Computed values

r2SCAN+U shifted to the HSE06 gap gives Cs2WF6 (P-3m1) a calculated onset above band gap of 3.95 eV, an onset of direct absorption at 10 per μm of 6.38 eV, a direct absorption at 589 nm of 0.14 per μm and an efficiency of an ideal solar cell 0.5 μm thick by direct absorption of 0.8 %.
r2SCAN+rVV10 shifted to the HSE06 gap gives Cs2LaNdSe4 (P2/m) (remark: 4f levels left out) a calculated onset above band gap of 0.35 eV, an onset of direct absorption at 10 per μm of 3.25 eV, a direct absorption at 589 nm of 0.00 per μm and an efficiency of an ideal solar cell 0.5 μm thick by direct absorption of 3.7 %.